Computed values

| Formula | Symmetry | Method | Remark | Energy of mixing from Cs2NaUCl6 and K2NaUCl6 in the Fm-3m structure [meV/atom] |
|---|---|---|---|---|
| CsKNaUCl6 | #216 | PBEsol | doubtful: the cell and its end members may not have kept one structure | 0.420 |